Calculated properties

At the r²SCAN level, Be$_{2}$Ge$_{2}$SbAs$_{3}$ (C2, no. 5) shows a G of 53 GPa and a Young's modulus of elasticity of 127 GPa.
According to r²SCAN, Ta$_{8}$N$_{13}$ (Pm, no. 6) has a G of 102 GPa and a Young's modulus of elasticity of 270 GPa.
At the r²SCAN level, Sr$_{4}$Sb$_{6}$O$_{19}$ (I4$_{1}$/amd, no. 141) shows a G of 85 GPa and a Young's modulus of elasticity of 211 GPa.
According to r2SCAN+rVV10, Ba2PI (R-3m) has a G of 16 GPa and a Young's modulus of elasticity of 42 GPa.
At the r²SCAN level, YbAgSn (P-6m2, no. 187) shows a G of 38 GPa and a Young's modulus of elasticity of 94 GPa.
According to r²SCAN, V$_{3}$Re$_{4}$N$_{6}$ (P-6m2, no. 187) has a G of 247 GPa and a Young's modulus of elasticity of 609 GPa.
According to r2SCAN+rVV10, LiCa$_{2}$ICl$_{4}$ (P-1, no. 2) has a G of 6 GPa and a Young's modulus of elasticity of 17 GPa.
At the r2SCAN+rVV10 level, K$_{4}$O(SO$_{4}$) (P2$_{1}$/m, no. 11) shows a G of 12 GPa and a Young's modulus of elasticity of 31 GPa.
According to r²SCAN, SnAs$_{2}$O$_{7}$ (P2$_{1}$/c, no. 14) has a G of 35 GPa and a Young's modulus of elasticity of 81 GPa.
According to r²SCAN, Pd3Pt3Sn2Si (P-62m) has a G of 50 GPa and a Young's modulus of elasticity of 136 GPa.
At the r2SCAN+rVV10 level, MnZn$_{5}$In$_{11}$AlSn$_{6}$Sb$_{24}$ (P1, no. 1) shows a G of 24 GPa and a Young's modulus of elasticity of 61 GPa.
According to r²SCAN, AlHfF$_{7}$ (P2$_{1}$/c, no. 14) has a G of 75 GPa and a Young's modulus of elasticity of 183 GPa.
At the r²SCAN level, SrAl2ThO6 (P4/mmm) shows a G of 139 GPa and a Young's modulus of elasticity of 342 GPa.
At the GGA-PBEsol level, CaScSe$_{2}$ (R-3m, no. 166) shows a G of 45 GPa and a Young's modulus of elasticity of 110 GPa.
According to r2SCAN+rVV10, NiPdTe$_{3}$ (P6$_{3}$mc, no. 186) has a G of 27 GPa and a Young's modulus of elasticity of 70 GPa.
According to r²SCAN, Zr2MoRe2Os (Cmcm) has a G of 60 GPa and a Young's modulus of elasticity of 168 GPa.
At the r²SCAN level, Cs$_{2}$Cu$_{6}$S$_{5}$ (I4/mmm, no. 139) shows a G of 24 GPa and a Young's modulus of elasticity of 61 GPa.
At the r²SCAN level, BaSr2(AsO4)2 (R-3m) shows a G of 42 GPa and a Young's modulus of elasticity of 108 GPa.
According to r2SCAN+U, CsFe$_{4}$Al$_{7}$O$_{17}$ (P6$_{3}$/mmc, no. 194) has a G of 65 GPa and a Young's modulus of elasticity of 171 GPa.
At the r²SCAN level, CoNi$_{7}$ (P2$_{1}$/m, no. 11) shows a G of 86 GPa and a Young's modulus of elasticity of 227 GPa.
According to r2SCAN+rVV10, PbHfO3 (Pbam) has a G of 81 GPa and a Young's modulus of elasticity of 205 GPa.
According to r²SCAN, Cd$_{2}$PI (I-42d, no. 122) has a G of 12 GPa and a Young's modulus of elasticity of 31 GPa.
At the r²SCAN level, NaNbS$_{2}$ (P6$_{3}$/mmc, no. 194) shows a G of 54 GPa and a Young's modulus of elasticity of 133 GPa.
According to r2SCAN+rVV10, Cs$_{3}$BiS$_{3}$ (P2$_{1}$3, no. 198) has a G of 7 GPa and a Young's modulus of elasticity of 17 GPa.
At the r²SCAN level, Cu2ReCl6 (C2/c) shows a G of 9 GPa and a Young's modulus of elasticity of 22 GPa.
According to r²SCAN, ScAu2Al (Cmcm) has a G of 36 GPa and a Young's modulus of elasticity of 98 GPa.
At the r2SCAN+rVV10 level, Ca3TeSe2 (Pmmn) shows a G of 33 GPa and a Young's modulus of elasticity of 82 GPa.
At the r2SCAN+D4 level, Fr$_{5}$SbTe$_{4}$ (P1, no. 1) shows a G of 3 GPa and a Young's modulus of elasticity of 7 GPa.
According to r2SCAN+rVV10, TiV$_{2}$MoO$_{10}$ (P4/n, no. 85) has a G of 38 GPa and a Young's modulus of elasticity of 88 GPa.
According to r²SCAN, ScFe$_{6}$Sn$_{6}$ (P6/mmm, no. 191) has a G of 65 GPa and a Young's modulus of elasticity of 163 GPa.
According to r²SCAN, MgTa$_{2}$O$_{4}$ (Pnnm, no. 58) has a G of 131 GPa and a Young's modulus of elasticity of 320 GPa.
At the r²SCAN level, rock-salt ScSe (Fm-3m) shows a G of 45 GPa and a Young's modulus of elasticity of 116 GPa.